Computed values

| Formula | System | Functional | dav(Sn–N_ring) [Å] | Mean Sn–O(hydroxo) distance [Å] | Mean Sn–O(water) bond distance [Å] | Number of hydrogen bonds donated to outer-sphere water molecules | H-bond count with outer waters (solute as acceptor) |
|---|---|---|---|---|---|---|---|
| [Sn(C3H4N2)(OH)(H2O)]+ in aqueous media | trigonal pyramidal, singlet, ligand bound by 1 ring N, protonated at ring N; ligand, in any protonation state: imidazole | B3LYP-D4/C-PCM with 12 explicit outer waters | 2.282 | 2.104 | 2.246 | 4 | 2 |